Calculated properties

Q: What does MACE-MPA-0 (machine-learned potential) give for the (110) facet of Mg₂NiCu [Fm3̄m] (4.3 Å film)?
A: The surface energy σ is 0.91 J/m2.

Task: estimate the MS-PBEl result for AmSb [R-3m].
Answer: density of electronic states g(E) within roughly 0.4 eV on either side of the Fermi level 2.348 states/eV per atom and maximum local spin moment 6.488 Bohr magnetons

Task: estimate the DFT (r2SCAN) result for the (100) facet of Pu₂Pd₂In [P4/mbm] (11.1 Å film) (remark: not the ground state; doubtful: it includes the strain energy of another functional's geometry).
Answer: surface energy σ 1.23 J/m2

Task: estimate the DFT-LDA result for a neutral Au-on-Sn antisite (8-fold site) in Ca3Au8Sn3 [P-1] (28-atom cell, from the pure elements) (remark: doubtful: it includes the strain energy of another functional's geometry).
Answer: formation enthalpy 0.52 eV

Task: estimate the DFT (r2SCAN) result for a neutral O-site vacancy (VO) (3-fold site) in FeB₂O₄ [C2/c] (28-atom cell, from the pure elements) (remark: not the ground state).
Answer: formation enthalpy 6.71 eV

Q: What does hybrid DFT (HSE06) give for zirconium triselenide (ZrSe₃) [P2₁/m]?
A: The calculated largest eigenvalue gap in the neighborhood of the Fermi level is 1.083 eV and the calculated HOMO-LUMO energy gap ΔE_HL is 1.083 eV.
Experiment gives ZrSe3 (P21/m) an optical gap of 1.25 eV (ZrSe3 type).

Q: What does DFT-LDA give for Sr2Mg2GaSn [Pmc21] (remark: doubtful: it includes the strain energy of another functional's geometry)?
A: The excess enthalpy over a mechanical mixture of Pnma SrMgSn and Pnma SrMgGa is 7.332 meV/atom.

Task: estimate the DFT (PBEsol) result for Ti₃W₂Zn [P4/mmm].
Answer: heat of formation -0.06 eV atom⁻¹

Q: What does hybrid DFT (HSE06) give for the (11-20) surface of Zr4CN3 [P-3m1] (6.4 Å film)?
A: The WF is 3.54 eV.

Task: estimate the DFT (r2SCAN) result for a neutral Sc-site vacancy (VSc) in Sc₃RuRh₂Ga₃ [P6̄2m] (27-atom cell, from the pure elements).
Answer: formation enthalpy 3.29 eV

Task: estimate the DFT (r2SCAN) result for a 2D sheet of Hf₃PtS₈ [P2/m] (1 layer) (remark: doubtful: it includes the strain energy of another functional's geometry).
Answer: heat of formation -1.44 eV atom⁻¹

Q: What does DFT (r2SCAN) give for Pb substituting for Al in MnAlSi [P4/nmm] (1 in 8)?
A: The density of electronic states g(E) within roughly 0.4 eV on either side of the Fermi level is 0.378 states/eV per atom, the spin polarisation near the Fermi level is 21.43 %, the total spin magnetic moment of the cell is 18.23 Bohr magnetons and the maximum local spin moment is 2.536 Bohr magnetons.